DFT results

Compound, Symmetry, Case, Functional, Remark, Result
beryllium sulfide BeS₂, Pa3̄, -, N12, without LO-TO splitting, highest-frequency Γ mode without LO–TO splitting 516 cm^-1
CdSiBi₂, I4̄2d, -, GGA-PBEsol, without LO-TO splitting, highest-frequency Γ mode without LO–TO splitting 296 cm^-1
Pd-Cd compound PdCd, Pnma, -, LDA, -, density of states within about 0.2 eV of the Fermi energy 0.408 states/eV per atom
cadmium zinc sulfide CdZn₆S₇, R3m, -, Stillinger-Weber (force field), -, modulus of rigidity (Hill average) 26.49 GPa; isotropic Young's modulus in the Voigt–Reuss–Hill (VRH) scheme 71.32 GPa; elastic constant C11 112.4 GPa; elastic constant C12 55.36 GPa; elastic constant C13 59.51 GPa; elastic constant C33 123.4 GPa
lanthanum nickel copper carbide La₂NiCuC, P4/mmm, -, r²SCAN, -, ρλ figure of merit for c-axis transport 7.473 10⁻¹⁶ Ω m²
Ge₃Te₄, R3̄m, -, HSE, -, computed band gap Eg 0.00 eV
stannite-type SnHgCu₂S₄, -, "+1.5% biaxial strain in (001), no Poisson relaxation", MACE-MPA-0 (machine-learned potential), without LO-TO splitting, highest-frequency Γ mode without LO–TO splitting 303 cm^-1
cesium rubidium scandium oxide CsRbSc₂O₄, P6̄m2, -, AM05, -, atomic volume 15.2 Å³/atom